DFT results

compound	case	method	remark	segregation energy from the ninth atomic layer to the top atomic layer (negative if favourable) [eV]	segregation energy from the ninth atomic layer to the second atomic layer (negative if favourable) [eV]	segregation energy from the ninth atomic layer to the third atomic layer (between the dimer rows) (negative if favourable) [eV]	segregation energy from the ninth atomic layer to the third atomic layer (under a dimer row) (negative if favourable) [eV]	segregation energy from the ninth atomic layer to the fourth atomic layer (between the dimer rows) (negative if favourable) [eV]	segregation energy from the ninth atomic layer to the fourth atomic layer (under a dimer row) (negative if favourable) [eV]
clean Ge(001)-2×1 at an in-plane strain of −3.0%	neutral Al atom on Ge's site, 1.20 nm² cell	r²SCAN+rVV10	this method missed its lab check	-0.33	-0.07	-0.21	-0.15	-0.08	0.06
bromine-passivated silicon (001) surface with 2×1 periodicity	neutral Al atom on Si's site, 2.36 nm² cell	r²SCAN+rVV10	this method missed its lab check	-0.76	-0.02	-0.22	0.11	-0.15	0.10